Computed values

* dissociation of adsorbed RuF5 into adsorbed RuF4 and F on the Al/Ru-terminated RuAl(110) surface: optB88-vdW//rev-vdW-DF2 (remark: this method puts whole depositions too far uphill) reaction energy at infinite separation of the adsorbed species -1.07 eV
* RuCp2 adsorbed on bare Ge(111), with adatoms and rest atoms (2×2), coverage 0.60 per nm², intact: r2SCAN+rVV10 net QTAIM charge of the adsorbate 0.30 e, vacuum level shift upon adsorption -1.34 eV
* wurtzite AlN (space group P63mc), Tc on Al's site, net spin 0 μB at charge 0 and 1 μB at charge -1, in a metastable form at charge -1: HSE06 (remark: such barriers missed their lab check, and real ones can be far lower) electron capture barrier from Marcus theory (initial charge state 0) 0.09 eV
* zirconium disilicide (space group Cmcm, no. 63), bound P–vacancy pair, with the vacancy on the Si site,, the lowest of the inequivalent Si sites, P next to 2 Si and 6 Zr: RPBE on rescaled r2SCAN geometries (remark: not checked against measurements) ZPE-uncorrected E_bind(P_i–vacancy) with attraction taken as positive 3.78 eV, E_b(P–vacancy) for interstitial P (positive = bound, incl. r²SCAN ZPE) 3.78 eV
* rock salt ZnO with Se on 8.33% of the anion sites, stress-free, Zn48O44Se4 cell: HSE06 on r2SCAN+rVV10 geometries (remark: not checked against measurements) valence band edge relative to the wurtzite VBM, with levels aligned at the anions 0.33 eV, CBM relative to wurtzite CBM (aligned at the anions) 0.09 eV
* Ca/Zr co-substituted wurtzite AlN with cation-site fractions of 8.33% Ca and 8.33% Zr, (0001) film at -1% biaxial strain, one quasi-random Al40Ca4Zr4N48 cell, uniform polarization reversal through the layered hexagonal structure: r²SCAN (remark: the same calculation in r2SCAN+rVV10 missed its lab check; real films switch at far lower fields) intrinsic E_c from the steepest slope of the path (forward) 35.6 MV/cm, backward intrinsic coercive field (maximum-slope estimate from the switching path) 34.3 MV/cm
* amorphous Ga2O3, O atom (bonded to 3 Ga; 2.92 Å from the defect) at an O vacancy (charge +2; the missing O was bonded to 3 Ga; nearest metals Ga at 1.6 Å, Ga at 2.0 Å, Ga at 2.1 Å, Ga at 3.6 Å and Ga at 3.6 Å): r²SCAN (remark: such values missed their lab check; a learned potential made the glass; includes a lasting rearrangement of the glass) C_Q (e²qQ/h) of ¹⁷O 6.08 MHz, EFG tensor asymmetry 0.14
* InN (space group P6_3mc) doped with 8.9×10²⁰ cm⁻³ of O replacing 2.78% of the N atoms, periodic array of neutral dopants, at the undoped r2SCAN lattice, no spin-orbit coupling: r²SCAN (remark: not checked against measurements) host-core-aligned shift of the valence band maximum (VBM) with doping -0.041 eV, unfolded spectral weight of the valence band maximum 95 %, O character of the VBM 0.4 %
* amorphous InGaO_x (In/Ga = 1/2), O atom (bonded to 1 In and 2 Ga; 3.01 Å from the defect) at interstitial H (charge +1; as a hydroxyl; nearest metals Ga at 2.4 Å, Ga at 2.5 Å, In at 2.6 Å, Ga at 2.9 Å and In at 3.3 Å): LAK on r2SCAN geometries (remark: such values missed their lab check; a learned potential made the glass; includes a lasting rearrangement of the glass) C_Q (e²qQ/h) of ¹⁷O 4.74 MHz
* Al2Sc (space group Fd-3m), free-standing 0.62 nm thick (110) film, 5 atomic layers, both faces Al-terminated: RPBE on rescaled r2SCAN geometries (remark: not checked against measurements) formation energy per atom relative to the bulk compound at 0 K (chemical potential of excess atoms taken from aluminum metal) 0.438 eV atom⁻¹, surface energy per nominal area at 0 K (excess atoms referenced to Al metal) 1.19 J/m2
* monoclinic ZrO2 (space group P21/c), Cl on O's site next to N on O's site, charge +1, spin 1/2, on the O site with 3 Zr at a mean 2.09 Å and the O site with 3 Zr at a mean 2.09 Å, about C1 symmetry, nucleus: N with 3 Zr at 2.16 to 2.23 Å, part of the defect and with the most spin: PBEsol on HSE06 geometries (remark: this charge is never the stable one) ¹⁴N Fermi contact hyperfine constant 14.1 MHz, axial part b of the ¹⁴N hyperfine interaction (A∥ = a_iso + 2b) 32.8 MHz, quadrupolar coupling constant C_Q for nitrogen-14 5.82 MHz, net spin within the atom's Voronoi cell 0.775 electrons
* Ga–P bond cleavage in GaCl2(H2O)-PH2 (a cluster model of GaP) by H3PO4 in aqueous solution, 3 further explicit waters, etchant at 1 mol/L, a path on which the metal first binds the new group: ωB97M-V/SMD//B3LYP-D4 (remark: this method missed its lab check; in ωB97M-V/SMD it lies below a neighboring minimum, so is no barrier from that side; includes the metal's uptake of water; the metal may hold too few waters) Gibbs free energy change from the isolated reactants to transition state 3 (gallium–phosphorus bond scission) at 25 °C -6.6 kJ mol⁻¹
* β-Si3N4(0001) with surface group densities of 6.0 nm⁻² for OH and 6.0 nm⁻² for NH, etch step (*N)2(*NH)Si(OH) + HF(g) + HF(g) → (*N)(*NH)SiF(OH) + *NH + HF(g) (HF breaking the Si-N back bond (to *N), with a second HF as the proton's relay), 1.50 nm² cell: HSE06-D3(BJ)//r2SCAN+rVV10 (remark: not checked against measurements; the surface is metastable, as it has a lower form) coadsorption energy E_coads of both reactant molecules (negative = bound) -1.09 eV, reaction energy from separated reactants to separated products 0.05 eV, ΔE_rxn (separated reactants → separated products, best site found) -0.17 eV, adsorbed product complex energy with respect to the isolated reactants -0.47 eV
* amorphous SiO2 with 4.1 OH/nm², band of the Si-O stretch of OH bonded to Si (the lower in wavenumber of 2 such; one mode per cell) at the reacting site before the step O-SiHCl2* + H2O → O-SiHCl(OH)* + HCl (earlier: SiHCl3 binds at O-H and loses Cl as HCl), 1.5 nm² cell: PBEsol (remark: such values missed their lab check in r2SCAN+rVV10; one small patch, and a learned potential made the glass) band position (harmonic approximation) 919 cm⁻¹
* aqueous conversion of [Fe(C3H2O4)2(H2O)2]²⁻ (octahedral, quintet, ligand bound by 4 carboxyl O) to [Fe(C3H2O4)2(H2O)]²⁻ (square pyramidal, quintet, ligand bound by 4 carboxyl O), balanced by liquid water; ligand, in any protonation state: malonate: PBE0-D3(BJ)/SMD//B3LYP-D4 with no outer waters (remark: not checked against measurements) standard Gibbs energy change (ΔG°, 25 °C) 2.4 kJ mol⁻¹
* polar o-Hf0.5Zr0.5O2 co-doped on the cation sublattice with Al (12.5%) and Mo (6.25%), stress-free, one quasi-random Hf13Zr13Al4Mo2O64 cell, uniform polarization reversal with oxygen crossing the cation planes, through Pbcm: r2SCAN+rVV10 anion switching displacement relative to the cations (mean) 0.841 angstrom, effective charge per anion over the polarisation reversal path -2.03 e
* Si (space group Fd-3m), Zr on Si's site at the Lomer edge dislocation, Burgers vector 1/2⟨110⟩, line along ⟨110⟩, glide plane (001), core structure: 5/7 ring, one defect per 15.4 Å of line: r²SCAN (remark: the crystal between the cell's cores is strongly sheared) nearest-neighbor distance of Zr at the dislocation core, charge state 0 2.59 angstrom, Löwdin atomic charge of Zr at the dislocation core (defect charge state 0) 0.62 e, distance from the dislocation core center to the most stable site, q = 0 4.4 angstrom, percentage excess in Voronoi volume, in the pristine core, at its preferred site in charge state 0 1.9 %
* hydroxylated wurtzite ZnO(0001) (5.6 bridging OH/nm²), surface Zn atom (bonded to 4 O; 1.3 Å below the adsorbate-free surface's top heavy atom; Zn-O 1.95 to 2.11 Å; one of 2 alike) beside the adsorbed product of the step O-H* + O-GaMe2* → (O)2GaMe* + CH4 (earlier: GaMe3 binds at O-H and loses Me as CH4), coverage 0.92 per nm²: r2SCAN on r2SCAN+rVV10 geometries (remark: the slab has an unscreened polarization field; the product may have lower forms) Zn Bader charge (ground state) 1.28 e, net Bader charge of the core-ionized zinc atom, core-hole charge included 1.84 e
* the aqueous cleavage of the Si-O bond of Si(OH)2-O in the ring Si(OH)2O(SiH2O) (a cluster model of strained SiO2) by HF with HCl, 3 further explicit waters, etchant at 1 mol/L, its parts already together, associative path: ωB97M-V/SMD//B3LYP-D4 (remark: this method missed its lab check; the change with temperature is unreliable) largest free energy barrier at 80 °C measured from the reactants or any preceding minimum 37.4 kJ mol⁻¹, log10(k_Eyring/s⁻¹) per bond at 80 °C with 1 mol/L pre-associated etchant 7.3
* amorphous Ga-Zn oxide (Ga:Zn = 5:1), O atom (bonded to 3 Ga; to 2 Ga and 1 Zn without the defect; 2.64 Å from the defect) at an O vacancy holding one H (charge -1; as H on metal; the missing O was bonded to 3 Ga and 1 Zn; nearest metals Ga at 1.6 Å, Ga at 1.7 Å, Ga at 2.3 Å, Zn at 2.6 Å and Ga at 3.4 Å): r²SCAN (remark: not checked against measurements; a learned potential made the glass; metals trap two of the electrons; without the cell's charged background, about 0.2 eV higher per unit of positive charge; with the core hole its sign may differ) initial-state ΔBE(O 1s) vs. the O mean in the defect-free film -0.52 eV, initial-state O 1s core-level shift (CLS) from the same atom's binding energy in the pristine structure -0.38 eV
* gas-phase abstraction Ni(Me-amd)2 + CH3 → Ni(CH3NC(CH3)NCH2)(Me-amd) + CH4, Me-amd: N,N'-dimethylacetamidinate: PBE0-D3(BJ)//ωB97X-D3(BJ) (remark: the same calculation in ωB97M-V missed its lab check on activation energies) Δ‡H at 298 K (doublet PES, referenced to separated reactants) 10.2 kJ mol⁻¹
* Mo (space group Im-3m), cleavage through a sheet of Ga on Mo sites in the (100) plane, 2.52 Ga per nm² or 1 per 4 primitive cells of the plane, neutral cell, cut between atomic planes 1.58 Å apart, with Ga in the crystal before cleaving: r²SCAN (remark: r2SCAN probably overstates the clean faces' magnetism) q_Bader(Ga) -0.22 e, shortest gallium-molybdenum distance 2.757 angstrom, out-of-plane expansion at the sheet -0.01 angstrom
* hexagonal La2O3 (space group P-3m1), Bi on La's site, net spin 0 μB at charge 0 and 1 μB at charge -1, in a metastable form at charge 0: HSE06 (remark: one charge is never the lowest (negative U)) acceptor ionization energy (−/0) 4.01 eV, charge-state transition level (−/0) under the CBM 1.23 eV
* gas-phase protolysis MoH2Cp2 + HBr → MoHCp2Br + H2: PBE0-D3(BJ)//ωB97X-D3(BJ) (remark: the same calculation in ωB97M-V missed its lab check on transition metals' reaction enthalpies) molar reaction enthalpy Δ_rH at T = 298 K -65.1 kJ mol⁻¹
* InGaZnO4 in the R3m structure with 11.1% Y occupancy of the Zn positions (dopant density 1.4×10²¹ cm⁻³), crystal with Ga and Zn in separate layers, periodic array of neutral dopants, at the undoped r2SCAN lattice, no spin-orbit coupling: r²SCAN (remark: not checked against measurements) height of the Fermi level above the conduction band bottom in the undoped crystal with the same free-electron density and a uniform neutralising background 1.344 eV
* SiHCl3 adsorbed on Si-terminated TaSi2(10-12) precovered with 11.8 Si per nm², 1.53 nm² cell: RPBE//rev-vdW-DF2 (remark: the same calculation in rev-vdW-DF2 missed its lab check on clean surfaces) adsorption energy E_ads (negative = bound) 0.30 eV
* an extra C atom in amorphous Ti35Al15N50, in one cell, at the most stable site, with nearby atoms Al 1.91, Ti 2.04, Ti 2.07, Ti 2.14, Ti 2.32 Å away: r²SCAN (remark: a most stable site has a host atom moved to another place, and a lower one may have been missed; a learned potential made the glass) ν_min of the three C modes (host fixed) 339 cm⁻¹, C local vibrational mode (LVM) frequency (middle of three, fixed host) 665 cm⁻¹, frequency of the highest of three localized C vibrations with the host held fixed 718 cm⁻¹
* tantalum nitride (space group P-6m2, no. 187), Mn(N) center: optB86b-vdW on r2SCAN geometries (remark: not checked against measurements) solution energy of Mn relative to bulk Mn and N2 7.86 eV
* gas-phase ligand exchange between TiH2F2 and BH3 to form TiH3F and BH2F: collision-limit rate theory on CCSD(T)//ωB97X-D3(BJ) (remark: not checked against measurements; no saddle was found, and the real rate may be far lower; the pair may be trapped as a complex) log10 k_∞ at 100 °C (upper limit, k_∞ in cm³ molecule⁻¹ s⁻¹) -21.1, log10 k_∞ at 200 °C (upper limit, k_∞ in cm³ molecule⁻¹ s⁻¹) -18.4, log10 k_∞ at 300 °C (upper limit, k_∞ in cm³ molecule⁻¹ s⁻¹) -16.7, log10 k_∞ at 400 °C (upper limit, k_∞ in cm³ molecule⁻¹ s⁻¹) -15.5
* pristine Al(111), band of the antisymmetric Mo-C stretch of C bonded to Mo and O (3 modes per cell) at the reacting site after the step Mo(CO)6 → Mo(CO)5* + CO*, 1.1 nm² cell: r2SCAN+rVV10 (remark: not checked against measurements; the product may have lower forms) surface-normal component of the infrared intensity per cell 0.0 km/mol
* bare tetragonal SrTiO3(001), SrO-ended, ordered monolayer of the alcohol C10H5F17O (R-OH → RO* + H*, R = 1H,1H,2H,2H-perfluorodecyl, H* on a surface anion), 1.65 molecules per nm², 1 per cell: optB88-vdW on rev-vdW-DF2 geometries (remark: this kind of calculation missed its lab check; such changes were mostly too negative) work function change upon coating (vacuum level shift, no band bending) 0.39 eV
* pristine Ru(10-10), recoil ejection of Ru from the surface, kick along the outward normal to the Ru atom, which has 8 Ru-Ru bonds to the surface and is outermost, 0.92 nm² cell at 0 K: r²SCAN (remark: this method missed its lab check on differences between elements' cohesive energies; r2SCAN probably overstates the slab's magnetism) unrelaxed removal energy of neutral Ru (all atoms fixed) 7.68 eV